Simulation summary

Q: What does r2SCAN+rVV10 give for hexafluorobutadiene adsorbed on bare C54-TiSi2(001) (non-dissociative adsorption, θ = 0.64 nm⁻²) (remark: the thin slab distorts; the surface is metastable, as it has a lower form; at best metastable, as a reacted form is lower in r2SCAN+rVV10)?
A: The length of the shortest adsorbate-to-surface F-Ti bond is 2.10 Å, the length of the shortest adsorbate-to-surface C-Si bond is 2.00 Å, the largest change in C-F bond length on adsorption is 0.219 Å and the largest C-C bond length change upon adsorption is 0.189 Å.

Q: What does rev-vdW-DF2 give for XeF2 on the TiN(111) surface passivated by 1 ML of oxygen in the next nitrogen lattice sites, a third of it O-H groups and the rest bare O (coverage 1.08 per nm², reacted: split into Xe (unbound) and 2 × F (on Ti), 2 Xe-F bonds opened) (remark: an idealized termination)?
A: The length of the shortest adsorbate-to-surface F-Ti bond is 1.81 Å.